Computed values

* Ge3S2Te4 in P3m1: LDA density of electronic states g(E) within roughly 0.2 eV on either side of the Fermi level 0.698 states/eV per atom
* 2H-Se2Ta in P63/mmc, under uniaxial strain of -1% in the [11-20] direction: HISS+SOC density of electronic states g(E) within roughly 0.2 eV on either side of the Fermi level 0.448 states/eV per atom
* NbS5SeSn2 in P3m1, under uniaxial strain of -1.5% in the [11-20] direction: LDA density of electronic states g(E) within roughly 0.2 eV on either side of the Fermi level 0.275 states/eV per atom
* As2FeHf4Zr2 in Amm2, under uniaxial strain of -1% in the [010] direction: r²SCAN density of electronic states g(E) within roughly 0.2 eV on either side of the Fermi level 0.816 states/eV per atom, elastic strain energy 1.196 meV atom⁻¹, σ_uniaxial (tensile > 0) -1.659 GPa
* ordered Hf3Zr0.5Ti0.5P in P4/mmm: r²SCAN density of electronic states g(E) within roughly 0.2 eV on either side of the Fermi level 0.606 states/eV per atom, degree of spin polarisation around E_F -12.71 %, maximum spin magnetic moment on a single atom 0.965 μ_B
* Li3O2 in R-3m: r²SCAN density of electronic states g(E) within roughly 0.2 eV on either side of the Fermi level 0.565 states/eV per atom
* IrCu4Al5 in C2/m: HSE density of electronic states g(E) within roughly 0.2 eV on either side of the Fermi level 0.228 states/eV per atom
* W2Co3PtNi2 in Pmm2, +1.5% uniaxial strain along [001], other dimensions held: r²SCAN density of electronic states g(E) within roughly 0.2 eV on either side of the Fermi level 0.742 states/eV per atom, elastic strain energy 3.448 meV atom⁻¹, σ_uniaxial (tensile > 0) 5.791 GPa
* AsCa3Hg2P3 in Cm: BEEF-vdW density of electronic states g(E) within roughly 0.2 eV on either side of the Fermi level 0.062 states/eV per atom
* Rh3W in P63/mmc: vdW-DF-cx density of electronic states g(E) within roughly 0.2 eV on either side of the Fermi level 0.762 states/eV per atom
* Sc2TiZnN in P4/mmm: vdW-DF-C09 density of electronic states g(E) within roughly 0.2 eV on either side of the Fermi level 0.496 states/eV per atom
* RhTaTi2 in Ama2: WC density of electronic states g(E) within roughly 0.2 eV on either side of the Fermi level 1.103 states/eV per atom
* Hf4Ru3Zn in P4/mmm, constrained to the Hf4Fe3Zn lattice: r²SCAN density of electronic states g(E) within roughly 0.2 eV on either side of the Fermi level 0.213 states/eV per atom, polycrystalline shear modulus in the Voigt-Reuss-Hill approximation 113.7 GPa, Young's modulus E in the Hill approximation 295.0 GPa, single-crystal elastic constant C11 432.8 GPa, single-crystal elastic constant C12 152.4 GPa, single-crystal elastic constant C13 168.9 GPa
* Ba2HfO6Ta in P4/mmm, +1% (110) biaxial strain: LAK density of electronic states g(E) within roughly 0.2 eV on either side of the Fermi level 0.256 states/eV per atom
* Ba2CuCd4Al3 in P-4m2: optPBE-vdW density of electronic states g(E) within roughly 0.2 eV on either side of the Fermi level 0.518 states/eV per atom
* Zr3ReAl3Si2 in P-62m, +3% uniaxial strain along [0001]: LDA density of electronic states g(E) within roughly 0.2 eV on either side of the Fermi level 0.572 states/eV per atom
* Au7Ni in I4/mmm: BEEF-vdW density of electronic states g(E) within roughly 0.2 eV on either side of the Fermi level 0.436 states/eV per atom
* AgCoCuNi in Pmm2, under uniaxial strain of -1% in the [001] direction: LDA density of electronic states g(E) within roughly 0.2 eV on either side of the Fermi level 1.153 states/eV per atom, mean Fermi velocity ⟨v_F⟩ 2.373 10⁵ m/s, degree of spin polarisation around E_F -64.44 %, maximum spin magnetic moment on a single atom 1.549 μ_B, E_MCA (positive: easy axis, negative: easy plane) 0.071 meV atom⁻¹, magnetocrystalline anisotropy energy density (positive for an easy axis) 0.968 MJ/m³
* MoRu2 in C2/m, +1% uniaxial strain along [100]: GGA-PBEsol density of electronic states g(E) within roughly 0.2 eV on either side of the Fermi level 0.833 states/eV per atom, elastic strain energy 1.835 meV atom⁻¹, σ_uniaxial (tensile > 0) 4.164 GPa
* Mo2NbS4 in C2/m: LDA density of electronic states g(E) within roughly 0.2 eV on either side of the Fermi level 0.453 states/eV per atom
* Cu3AsS4 in I-42m, +2.4% biaxial strain in the (100) plane: GGA-PBEsol density of electronic states g(E) within roughly 0.2 eV on either side of the Fermi level 0.194 states/eV per atom, elastic strain energy 5.717 meV atom⁻¹, mean in-plane stress σ_∥ (positive = tensile) 2.176 GPa
* VMn2 in I4/mmm: r²SCAN density of electronic states g(E) within roughly 0.2 eV on either side of the Fermi level 1.060 states/eV per atom, mean Fermi velocity ⟨v_F⟩ 3.334 10⁵ m/s
* Ag2AlMgSc4 in R-3m, uniaxial strain ∥ [11-20]: +2.25%, transverse dimensions constant: GGA-PBEsol density of electronic states g(E) within roughly 0.2 eV on either side of the Fermi level 1.073 states/eV per atom, elastic strain energy 4.105 meV atom⁻¹, σ_uniaxial (tensile > 0) 2.904 GPa
* C5Mo2Ti2W in R3m, -3.6% biaxial strain parallel to (0001), zero out-of-plane strain: MS0 density of electronic states g(E) within roughly 0.2 eV on either side of the Fermi level 0.390 states/eV per atom
* WMo2ReS8, sheet, -2% uniaxial strain along a shortest lattice vector: GFN1-xTB (tight binding) density of electronic states g(E) within roughly 0.2 eV on either side of the Fermi level 0.360 states/eV per atom, elastic strain energy 3.720 meV atom⁻¹, 2D uniaxial stress σ (positive in tension) -1.710 N/m
* GeRh5 in C2/m: vdW-DF3-opt2 density of electronic states g(E) within roughly 0.2 eV on either side of the Fermi level 1.186 states/eV per atom
* B2 CuZr, uniaxial strain ∥ [111]: +4.5%, transverse dimensions constant: WC density of electronic states g(E) within roughly 0.2 eV on either side of the Fermi level 1.417 states/eV per atom, mean Fermi velocity ⟨v_F⟩ 2.882 10⁵ m/s, elastic strain energy 19.86 meV atom⁻¹, σ_uniaxial (tensile > 0) 7.637 GPa
* Co3Cu in P-6m2, +0.8% (0001) biaxial strain: rSCAN density of electronic states g(E) within roughly 0.2 eV on either side of the Fermi level 0.894 states/eV per atom, mean Fermi velocity ⟨v_F⟩ 2.980 10⁵ m/s, degree of spin polarisation around E_F -69.91 %, maximum spin magnetic moment on a single atom 1.800 μ_B
* NiO in Fm-3m, -0.8% biaxial strain in the (001) plane: WC (remark: not the ground state) density of electronic states g(E) within roughly 0.2 eV on either side of the Fermi level 0.744 states/eV per atom, mean Fermi velocity ⟨v_F⟩ 3.214 10⁵ m/s, degree of spin polarisation around E_F -9.17 %, maximum spin magnetic moment on a single atom 1.241 μ_B; vs measured: unstrained NiO (Fm-3m): ordered moment = 2 μB (for Ni, bulk)
* YTi2Co3 in P4/mmm, on the lattice of YHf2Co3: MS2 (remark: doubtful) density of electronic states g(E) within roughly 0.2 eV on either side of the Fermi level 0.437 states/eV per atom
* Ir5Pd in P4/mmm: BLYP density of electronic states g(E) within roughly 0.2 eV on either side of the Fermi level 1.240 states/eV per atom
* Co2Ni2SnU in Imm2: r²SCAN (remark: doubtful: the average over energy may be far from the value at the Fermi level itself, and can even change the other way) density of electronic states g(E) within roughly 0.2 eV on either side of the Fermi level 1.060 states/eV per atom